First-principles data

Mg on Hf's site next to interstitial Li in monoclinic HfO2 (P21/c) (charge 0, spin 1/2, about C1 symmetry, nucleus: O with 1 Li at 2.01 Å, 2 Hf at 2.03 to 2.13 Å and 1 Mg at 2.07 Å, 2.68 Å from the atom with the most spin) was studied in PBEsol on HSE06 geometries (remark: this charge is never the stable one), where its isotropic hyperfine parameter a for ¹⁷O equals -6.56 MHz, its ¹⁷O dipolar hyperfine coupling T (A∥ = a_iso + 2T) equals -11.4 MHz and its N↑ − N↓ in the atom's Voronoi cell equals 0.074 electrons.